With r2SCAN + transition-state theory, we obtain for H interstitial in 3:1:2 (In:Hf:Zn) amorphous In-Hf-Zn oxide (N = 145 atoms, sample 5) (remark: a learned potential made the glass; the activation energy is too high, to judge by measurements on In-Ga-Zn oxides) a log10 defect diffusivity (cm²/s), 100 °C, E_F at conduction band minimum, trapping at q = -1 of -19.1, a log10 defect diffusivity (cm²/s), 200 °C, E_F at conduction band minimum, trapping at q = -1 of -15.4, a log10 defect diffusivity (cm²/s), 300 °C, E_F at conduction band minimum, trapping at q = -1 of -13.0 and a log10 defect diffusivity (cm²/s), 400 °C, E_F at conduction band minimum, trapping at q = -1 of -11.3. Calculations on SiH₄(a) → SiH₃(a) + H(a) on Si-terminated t-MoSi₂(112) predosed to a coverage of 8.1 Cl atoms/nm² (supercell area of 1.24 nm²) with optB88-vdW//rev-vdW-DF2 (remark: the same calculation in rev-vdW-DF2 missed its lab check on clean surfaces' barriers; the surface itself rearranges; the layer has a lower arrangement that the search missed; the layer rearranges into a higher form than its reference, and a lower one may exist; may include a further rebuilding of the surface; a lower path, on which other bonds change too, may exist) yield an energy barrier for the surface reaction from the adsorbed initial state of 1.42 eV. With DFT (r2SCAN), we obtain for InGaZnO4 (R3m) with W on 6.25% of the Ga sites (7.7×10²⁰ cm⁻³) (crystal with Ga and Zn in separate layers, periodic array of neutral dopants, at the undoped r2SCAN lattice, site symmetry 3m) (remark: not checked against measurements; another form is close in energy, and other methods may prefer it) an average linear lattice expansion if the cell were free to relax of 0.301 %, a c-axis lattice strain upon cell relaxation of 0.229 %, an eigenstrain perpendicular to the c axis of 0.337 %, a Δa/a per unit doping concentration of 3.93 Å^3 and a computed strain-induced band-gap shift (dopant lattice strain only) of -0.033 eV. With ωB97X-D3(BJ), we obtain for gaseous SiHI2OCH(CH3)2 a net dipole moment of 1.70 D.